With r2SCAN+rVV10, we obtain for the band of the wag of NH2 bonded to Si (mixed with the Si-N stretch of NH2 bonded to Si; 2 modes per cell) at the reacting site after the step N-H* + HfCl4 → N-HfCl3* + HCl on Si(100)-(2×1):H,NH₂ (one of each per dimer, NH₂ at the same end of every dimer in a row) (slab model with a cell area of 1.2 nm²) (remark: the product may have lower forms) a portion of the band attributable to the stated motion of 59 %.
Calculations on the band of the rock of CH2 bonded to C and Si (the lower in wavenumber of 2 such; one mode per cell) at the reacting site after the step O-H* + Si(nPr)(OMe)3 → O-Si(nPr)(OMe)2* + MeOH on α-cristobalite SiO₂(101) surface with 4.9 single silanol groups per nm² (slab model with a cell area of 1.6 nm²) with r2SCAN+rVV10 (remark: the product may have lower forms) yield a portion of the band attributable to the stated motion of 57 %.
Calculations on the band of the bend of NH bonded to C and Hf (mixed with the bend of CH bonded to two C; C-C stretch of CH bonded to two C; the higher in wavenumber of 2 such; one mode per cell) at the reacting site after the step OH* + aniline → NHPh* + H2O on hydroxylated m-HfO₂(1̄11) with 2.3 terminal and 2.3 bridging OH groups per nm² (slab model with a cell area of 1.3 nm²) with r2SCAN+rVV10 (remark: the product may have lower forms) yield a portion of the band attributable to the stated motion of 65 %.
Calculations on the band of the antisymmetric Mo-F stretch of F bonded to Mo (mixed with the bend of OH bonded to two Al; the higher in wavenumber of 2 such; one mode per cell) at the reacting site after the step O-H* + MoF6 → O-MoF5* + HF on hydroxylated α-Al₂O₃(0001) with a bridging OH density of 15.3 nm⁻² (slab model with a cell area of 1.4 nm²) with r2SCAN+rVV10 (remark: the product may have lower forms; less sure, as it couples to atoms that were held) yield a portion of the band attributable to the stated motion of 67 %.
With r2SCAN+rVV10, we obtain for the band of the skeletal bend at Hf bonded to three N and O (mixed with the torsion of CH3 bonded to N; skeletal bend at N bonded to two C and Hf; one mode per cell) at the reacting site after the step O-H* + Hf(NMe2)4 → O-Hf(NMe2)3* + HNMe2 on Ge(100)-(2×1), with one OH and one H on each dimer, and every OH on the same side of the row (1.3 nm² cell) (remark: the product may have lower forms) a portion of the band attributable to the stated motion of 21 %.
With r2SCAN+rVV10, we obtain for the band of the twist of NH2 bonded to two Si (mixed with the Mo-N stretch of N bonded to Mo and Si; Si-N stretch of N bonded to Mo and Si; the lower in wavenumber of 2 such; one mode per cell) at the reacting site after the step N-MoF5* + N2H4 → N-MoF4(NHNH2)* + HF (earlier: MoF6 binds at N-H and loses F as HF; one surface proton had also moved) on (0001) face of beta-Si₃N₄ carrying 6.0 NH₂ sites and 6.0 NH sites per nm² (slab model with a cell area of 1.5 nm²) (remark: the product may have lower forms) a portion of the band attributable to the stated motion of 44 %.
Calculations on the band of the rock of CH3 bonded to N (the 3rd highest in wavenumber of 3 such; 2 modes per cell) at the reacting site before the step NMe2* + H* → HNMe2 (earlier: HNMe2 dissociates at a bond to H) on clean (0001) surface of ruthenium (slab model with a cell area of 1.0 nm²) with r2SCAN+rVV10 yield a portion of the band attributable to the stated motion of 75 %.
With r2SCAN+rVV10, we obtain for the band of the torsion of OH2 bonded to Ga (mixed with the torsion of OH bonded to Ga; the 3rd highest in wavenumber of 3 such; one mode per cell) on (0001) surface of GaN with three quarters of the outermost gallium atoms bonded to OH and the remainder to H₂O (slab model with a cell area of 1.0 nm²) (remark: the slab has an unscreened polarization field) a portion of the band attributable to the stated motion of 62 %.